formula  symmetry  system  method  remark  result
vacancy-ordered double perovskite Cl6Cs2Te  Fm-3m  -1.5% uniaxial strain along [110], other dimensions held  DFT-LDA  doubtful  hole eff. mass (directional harmonic avg.) 1.517 m₀
HfZrGeSnO8  I-4  -  GGA-PBE  -  hole eff. mass (directional harmonic avg.) 3.004 m₀
Cl4CuY  P2/m  -  DFT-LDA  doubtful  hole eff. mass (directional harmonic avg.) 2.605 m₀
Mo2S3Se  -  two-dimensional crystal, +0.5% biaxial strain in its plane  SCAN  -  hole eff. mass (directional harmonic avg.) 2.675 m₀; total energy per atom referenced to zero strain 0.827 meV/atom; mean normal membrane stress (tension positive) 0.795 N/m
Mg2O5Zn3  Cm  -1.2% biaxial strain in the (001) plane  GGA-PBEsol  doubtful  hole eff. mass (directional harmonic avg.) 0.713 m₀
O4SiSn  P21  -  GGA-PBE  doubtful  hole eff. mass (directional harmonic avg.) 4.195 m₀
CdS2Sn  R3m  -1.5% uniaxial strain along [1-100]  PBE+D3(BJ)  -  hole eff. mass (directional harmonic avg.) 0.428 m₀; total energy per atom referenced to zero strain 0.676 meV/atom; applied uniaxial stress (σ > 0 for tension) -0.481 GPa
GeO8Si3  P2/m  on the lattice of SnSi3O8  PW91  -  hole eff. mass (directional harmonic avg.) 1.375 m₀